W$_2$CuAl$_5$ (space group P4/mmm, #123), +1.6% biaxial strain in (110), no Poisson relaxation; GGA-PBE; mean distance to the nearest neighbour 2.674 Å; shortest distance from W to its first shell of neighbours 2.674 Å; longest distance from W to its first shell of neighbours 2.904 Å
InGa$_2$P$_2$Sb (space group P3m1, #156), with the lattice vectors of InGa$_2$As$_2$Sb; GGA-PBEsol; mean distance to the nearest neighbour 2.526 Å; mean distance from the P site to its 4 nearest neighbours 2.517 Å
Mo9PtTiCu (space group P4mm), on the lattice of Mo9PtNiCu; GGA-PBEsol; mean distance to the nearest neighbour 2.680 Å; mean distance from the Ti site to its 12 nearest neighbours 2.804 Å
Sc$_2$Ti$_2$O$_7$ (space group Fd-3m, #227); GGA-PBEsol (remark: doubtful); mean distance to the nearest neighbour 1.980 Å; lattice constant a 9.770 Å; mean distance from the Sc site to its 8 nearest neighbours 2.285 Å
MoSSe, nanosheet, isotropic in-plane strain of +1.5%; r²SCAN; mean distance to the nearest neighbour 2.456 Å; height between the outermost atoms 3.308 Å; shortest distance from Se to its first shell of neighbours 2.538 Å; longest distance from Se to its first shell of neighbours 2.548 Å
Ba$_3$Ti$_2$O$_7$ (space group Fmm2, #42), +2% biaxial strain in (001), no Poisson relaxation; GGA-PBEsol; mean distance to the nearest neighbour 2.128 Å; shortest distance from Ti to its first shell of neighbours 1.898 Å; longest distance from Ti to its first shell of neighbours 2.142 Å
ScGa$_2$PO$_7$ (space group Cm, #8), uniaxially strained by +1.5% along [010], zero transverse strain; LDA; mean distance to the nearest neighbour 1.714 Å; shortest distance from P to its first shell of neighbours 1.522 Å; longest distance from P to its first shell of neighbours 1.564 Å
Ag6Cu6Sn3Sb (space group Pmm2), -4.5% biaxial strain in the (001) plane, other dimensions held; GGA-PBEsol; mean distance to the nearest neighbour 2.673 Å; shortest distance from Ag to its first shell of neighbours 2.637 Å; longest distance from Ag to its first shell of neighbours 3.061 Å
Pb$_2$ZrHfO$_6$ (space group Pmm2, #25), with the lattice vectors of Pb$_2$ZrTiO$_6$; GGA-PBEsol; mean distance to the nearest neighbour 2.098 Å; mean distance from the Hf site to its 5 nearest neighbours 2.013 Å
GeSe$_2$ (space group Ibam, #72), with the lattice vectors of SiSe$_2$; PBE+D3(BJ); mean distance to the nearest neighbour 2.382 Å; mean distance from the Ge site to its 4 nearest neighbours 2.382 Å
CaZrCd$_4$Sb$_4$ (space group P2/m, #10), -1.5% biaxial strain in (001), no Poisson relaxation; GGA-PBEsol; mean distance to the nearest neighbour 2.898 Å; shortest distance from Cd to its first shell of neighbours 2.852 Å; longest distance from Cd to its first shell of neighbours 3.135 Å
MgAs$_2$O$_6$ (space group P4$_2$/mnm, #136), with the lattice vectors of MgSb$_2$O$_6$; GGA-PBEsol; mean distance to the nearest neighbour 1.954 Å; mean distance from the As site to its 6 nearest neighbours 1.962 Å
Pb$_3$Se$_2$Te (space group Immm, #71), uniaxially strained by -2.4% along [010], zero transverse strain; GGA-PBE; mean distance to the nearest neighbour 3.101 Å; shortest distance from Pb to its first shell of neighbours 3.101 Å; longest distance from Pb to its first shell of neighbours 3.261 Å
TaNbC$_2$ (space group Pmm2, #25), with the lattice vectors of TaNbN$_2$; GGA-PBEsol; mean distance to the nearest neighbour 2.213 Å; mean distance from the C site to its 6 nearest neighbours 2.215 Å
H$_4$MnO$_2$Br$_2$ (space group C2/m, #12), uniaxially strained by +3% along [010], zero transverse strain; r²SCAN (remark: not the ground state); mean distance to the nearest neighbour 1.430 Å; shortest distance from O to its first shell of neighbours 0.975 Å; longest distance from O to its first shell of neighbours 0.975 Å
BiTaC$_2$ (space group P3m1, #156), with the lattice vectors of BiVC$_2$; PBE+D3(BJ); mean distance to the nearest neighbour 2.118 Å; mean distance from the Ta site to its first shell of neighbours 2.074 Å
PtAl$_2$ (space group I4/mmm, #139), with the lattice vectors of CoAl$_2$; GGA-PBE; mean distance to the nearest neighbour 2.546 Å; mean distance from the Pt site to its 8 nearest neighbours 2.546 Å
BVCSi (space group R3m), on the lattice of BVCGe; PBE+D3(BJ); mean distance to the nearest neighbour 1.951 Å; mean distance from the Si site to its 13 nearest neighbours 2.898 Å
HfZrSi$_2$ (space group Pmc2$_1$, #26), +2.4% shear deformation between [001] and [010]; GGA-PBE; mean distance to the nearest neighbour 2.597 Å; shortest distance from Zr to its first shell of neighbours 2.715 Å; longest distance from Zr to its first shell of neighbours 2.946 Å
Cd4As2Se (space group P-6m2); r²SCAN (remark: doubtful); mean distance to the nearest neighbour 2.587 Å
wurtzite GaN (space group P63mc), +1.5% biaxial strain in the (0001) plane, other dimensions held; GGA-PBE; mean distance to the nearest neighbour 1.987 Å; shortest distance from Ga to its first shell of neighbours 1.987 Å; longest distance from Ga to its first shell of neighbours 1.990 Å
CdZn3S2Se2 (space group R3m), +2.4% biaxial strain in the (11-20) plane, other dimensions held; r²SCAN; mean distance to the nearest neighbour 2.432 Å; shortest distance from S to its first shell of neighbours 2.365 Å; longest distance from S to its first shell of neighbours 2.542 Å
MgSiP$_2$ (space group Pna2$_1$, #33), with the lattice vectors of MgSiAs$_2$; GGA-PBEsol; mean distance to the nearest neighbour 2.388 Å; mean distance from the P site to its 4 nearest neighbours 2.493 Å
La$_2$ScAlO$_6$ (space group I4/m, #87), uniaxially strained by +2% along [100], zero transverse strain; GGA-PBEsol; mean distance to the nearest neighbour 2.038 Å; shortest distance from Al to its first shell of neighbours 1.882 Å; longest distance from Al to its first shell of neighbours 1.942 Å
MnCoPt (space group I4mm, #107), +1.5% biaxial strain in (100), no Poisson relaxation; GGA-PBEsol; mean distance to the nearest neighbour 2.499 Å; shortest distance from Pt to its first shell of neighbours 2.618 Å; longest distance from Pt to its first shell of neighbours 2.966 Å
FeRu (space group R-3m); GGA-PBEsol (remark: not the ground state); mean distance to the nearest neighbour 2.569 Å; lattice constant a 2.601 Å; lattice constant c 12.51 Å; shortest distance from Ru to another atom 2.569 Å
Cs$_6$AuCuO$_2$ (space group P-6m2, #187), +1% biaxial strain in (0001), no Poisson relaxation; GGA-PBEsol; mean distance to the nearest neighbour 2.993 Å; shortest distance from Cs to its first shell of neighbours 2.764 Å; longest distance from Cs to its first shell of neighbours 2.764 Å
CdPbS$_2$ (space group P3m1, #156), with the lattice vectors of CdHgS$_2$; GGA-PBE; mean distance to the nearest neighbour 2.525 Å; mean distance from the Pb site to its 4 nearest neighbours 2.717 Å
demicheleite-(Cl) (BiSCl), uniaxially strained by +3% along [010], zero transverse strain; PBE+D3(BJ); mean distance to the nearest neighbour 2.721 Å; shortest distance from S to its first shell of neighbours 2.622 Å; longest distance from S to its first shell of neighbours 2.741 Å
MoSe$_2$, nanosheet, isotropic in-plane strain of -2%; r²SCAN; mean distance to the nearest neighbour 2.519 Å; height between the outermost atoms 3.356 Å; shortest distance from Se to its first shell of neighbours 2.519 Å; longest distance from Se to its first shell of neighbours 2.519 Å
AgCu2Pb (space group F-43m), on the lattice of AgCu2Sn; GGA-PBE; mean distance to the nearest neighbour 2.773 Å; mean distance from the Pb site to its 8 nearest neighbours 2.773 Å
CdAl$_2$GeO$_6$ (space group R3, #146), +0.75% shear deformation between [1-100] and [11-20]; GGA-PBE; mean distance to the nearest neighbour 1.919 Å; shortest distance from Ge to its first shell of neighbours 1.899 Å; longest distance from Ge to its first shell of neighbours 2.029 Å